Calculated properties

crystal	symmetry	system	theory	result
Sr2Ta2Ir4Ga	C2/m	-	DFT (PBE)	mean density of states in a window of roughly ±0.2 eV centred on EF 0.507 states/eV per atom
ordered Hf0.5Zr0.5O2	P-4m2	at p = 5 GPa	SevenNet-0 (machine-learned potential)	cell volume per atom 11.1 Å³/atom
simple cubic Bi	Pm-3m	-	DFT-LDA	mean density of states in a window of roughly ±0.2 eV centred on EF 0.545 states/eV per atom; Fermi velocity averaged over the Fermi surface 17.04 10⁵ m/s
Sn4S2SeTe	C2/m	(100)-plane biaxial strain: +1%, cell clamped out of plane	DFT (PBE)	energy difference ΔE with respect to the unstrained lattice 1.832 meV/atom; direction-averaged in-plane stress σip (positive for tension) 1.033 GPa
Hf2GeSiO8	I-4	+2% biaxial strain in the (100) plane, other dimensions held	DFT (PBE)	average nearest-neighbor distance ⟨dNN⟩ 1.812 Å; min. O–1NN distance 1.687 Å; maximum first-shell O–neighbour separation r_max 1.805 Å
NiCu2AuSn2	I4mm	-	DFT (PBE)	cell volume per atom 17.0 Å³/atom
RuO2	-	sheet	MACE-MPA-0 (machine-learned potential)	in-plane ⟨Y2D⟩ 13.45 N/m
Ti2Mo4Co7	R3m	-	r2SCAN meta-GGA	mean density of states in a window of roughly ±0.4 eV centred on EF 1.188 states/eV per atom